Calculated properties

Crystal & Case & Theory & Remark & log10 of the equilibrium fractional coverage by the intact molecule at 250 °C, ignoring reactions \\
\hline
clean W(110) surface & tricarbonyl(trimethylenemethane)ruthenium adsorbed on a full inhibitor layer of acetic acid (bound by AcOH → C2H3O2* + ½ H2; 7.4 per nm²), less one molecule per cell,, cell footprint 1.48 nm², gas pressure set to 10 Pa & transition-state theory on rev-vdW-DF2//r²SCAN+rVV10 & not checked against measurements; with estimated vibrations & -12.0 \\
clean Ru(0001) surface & (2,4-dimethylpentadienyl)(ethylcyclopentadienyl)ruthenium adsorbed on a full inhibitor layer of bis(dimethylamino)dimethylsilane (bound by SiMe2(NMe2)2 → SiC6H17N2* + ½ H2; 1.9 per nm²), less one molecule per cell,, cell footprint 1.57 nm², gas pressure set to 10 Pa & transition-state theory on r²SCAN+rVV10 & not checked against measurements; with estimated vibrations & -2.5 \\
a-SiO$_{2}$ with a surface OH coverage of 4.1 per nm² & (cyclopentadienyl)trimethoxohafnium adsorbed on a full inhibitor layer of acetic acid (bound by AcOH + OH* → C2H3O2* + H2O; 3.4 per nm²), less one molecule per cell,, cell footprint 1.45 nm², gas pressure set to 10 Pa & transition-state theory on rev-vdW-DF2//r²SCAN+rVV10 & not checked against measurements; one patch of a glass that a learned potential made; the slab has a lower form; with estimated vibrations & -9.6 \\
a-Al$_{2}$O$_{3}$ with a surface OH coverage of 7.2 per nm² & Mo(CO)6 adsorbed on a full inhibitor layer of CF3COOH (bound by CF3COOH + OH* → C2O2F3* + H2O; 3.6 per nm²), cell footprint 1.11 nm², gas pressure set to 10 Pa & transition-state theory on r²SCAN+rVV10 & not checked against measurements; one patch of a glass that a learned potential made; the slab has a lower form; with estimated vibrations & -7.3 \\
amorphous HfO2 with 6.7 OH per nm² & tricarbonyl(trimethylenemethane)ruthenium adsorbed, 1.19 nm² cell, gas at 10 Pa & transition-state theory on ωB97M-V//r²SCAN+rVV10 & not checked against measurements; one patch of a glass that a learned potential made & -4.9 \\
bare Mo(110) & HfCl4 adsorbed on a full inhibitor layer of aniline (bound by aniline → C6H6N* + ½ H2; 2.6 per nm²), 1.54 nm² cell, gas at 10 Pa & transition-state theory on rev-vdW-DF2//r²SCAN+rVV10 & not checked against measurements; with estimated vibrations & -8.9 \\
hydroxylated monoclinic ZrO2(-111), with 4.5 bridging OH per nm² & tricarbonyl(trimethylenemethane)ruthenium adsorbed on a full inhibitor layer of acetylacetone (enol) (bound by Hacac + OH* → C5H7O2* + H2O; 3.0 per nm²), less one molecule per cell,, 1.33 nm² cell, gas at 10 Pa & transition-state theory on ωB97M-V//r²SCAN+rVV10 & not checked against measurements; the reference layer relaxed to a lower form; with estimated vibrations & -7.9 \\
clean Cu(111) surface & methoxo(methyl)bis(methylcyclopentadienyl)hafnium adsorbed on a full inhibitor layer of butanethiol (bound by BuSH → C4H9S* + ½ H2; 6.1 per nm²), cell footprint 1.48 nm², gas pressure set to 10 Pa & transition-state theory on optB88-vdW//r²SCAN+rVV10 & not checked against measurements; with estimated vibrations & -8.3 \\
a-Si$_{3}$N$_{4}$ slab terminated by NH$_{2}$ (4.3 nm⁻²) and NH (4.3 nm⁻²) & bis(ethylcyclopentadienyl)ruthenium adsorbed on a full inhibitor layer of methanesulfonic acid (bound by MeSO3H + NH2* → CH3SO3* + NH3; 3.4 per nm²), cell footprint 1.16 nm², gas pressure set to 10 Pa & transition-state theory on r²SCAN+rVV10 & not checked against measurements; one patch of a glass that a learned potential made; the slab has a lower form; with estimated vibrations & -7.7 \\
TiN(100) (clean surface) & tricarbonyl(trimethylenemethane)ruthenium adsorbed on a full inhibitor layer of acetylacetone (enol) (bound by Hacac → C5H7O2* + ½ H2; 3.4 per nm²), less one molecule per cell,, cell footprint 1.78 nm², gas pressure set to 10 Pa & transition-state theory on optB88-vdW//r²SCAN+rVV10 & not checked against measurements; its electronic state is in doubt; with estimated vibrations & -9.7 \\
Si(100) (2×1) reconstructed surface with every dimer atom capped by one H & tetrakis(dimethylamido)hafnium adsorbed on a full inhibitor layer of butylphosphonic acid (bound by BuPO3H2 + H* → PC4H10O3* + H2; 5.1 per nm²), cell footprint 1.18 nm², gas pressure set to 10 Pa & transition-state theory on optB88-vdW//r²SCAN+rVV10 & not checked against measurements; with estimated vibrations & -5.6 \\
Mo(CO)6-treated amorphous Ta2O5 (4.7 OH/nm², Mo(CO)5 adsorbed, CO released) & H2 adsorbed, A = 1.27 nm², P = 10 Pa & transition-state theory on rev-vdW-DF2//r²SCAN+rVV10 & not checked against measurements; one patch of a glass that a learned potential made; the slab has a lower form & -7.4 \\